Computed values

We ran LDA on r²SCAN+rVV10 geometries on the 5-cation-layer free-standing R3 HfO2(111) slab (indexed on a 5.1 × 5.1 × 5.1 Å cell, with 2 × (O replaced by NH) on each face per 44 Å² cell, faces named by its polarization as cut) (remark: not checked against measurements; the film left that phase as it relaxed, and what it became depends on the search) and found that its slab excess energy over the bulk crystal and isolated NH3 and H2O at 0 K, divided by the combined area of both faces is 1.820 J/m² and its formation energy relative to bulk monoclinic P21/c and gas-phase NH3 and H2O at 0 K is 683.2 meV per cation.